First-principles data

[DFT (r2SCAN)] NbGe3 in P2221, orthorhombic: net magnetic moment μ = 0.00 μB per atom
[DFT (r2SCAN)] InCu4Y in P63mc, hexagonal: net magnetic moment μ = 0.00 μB per atom
[DFT (r2SCAN)] Ru2TiCrSrBa2KO12 in Cmme, orthorhombic: net magnetic moment μ = 0.00 μB per atom
[r2SCAN+rVV10] ZrY2Te5 in C2/m, monoclinic: net magnetic moment μ = 0.00 μB per atom